Simulation summary

crystal & space group & case & functional & calculated band gap E_g [eV] \\
\hline
InB4P3Sb2 & R3m & at the lattice parameters of InB4P3As2 & rev-vdW-DF2 & 0.0 \\
MgLi2GeS4 & I-42m & at the lattice parameters of MgLi2SnS4 & DFT (PBEsol) & 2.4 \\
Pb2ZrO2Se2 & I4/mmm & - & r²SCAN+SOC & 1.3 \\
TaTiAlMo5 & I4mm & - & HSE06 hybrid DFT & 0.0 \\
InAlTe2 & Cm & +1.5% uniaxial strain along [100] & M08-HX & 3.2 \\
ZnAs2F12 & P-1 & at 6 GPa & M06-SX & 7.9 \\
GaSF & P3m1 & pressure: 0.5 GPa & HSE06+D3 & 4.6 \\
Ba2Mg4Ni2ZnCd & P4mm & at the lattice parameters of Ba2Mg4Au2ZnCd & HSEsol & 0.0 \\
Cd3N & P-6m2 & - & DFT (PBEsol) & 0.0 \\
Al6N2P3As & Cm & - & HSE06 hybrid DFT & 1.2 \\
SrY2S3 & P-3m1 & P3m1 ordering, 17% unlike pairs & DFT (PBEsol) & 0.0 \\
MnAuSe4 & P2/m & spin spiral, turn angle 120° & HSE06 hybrid DFT & 0.0 \\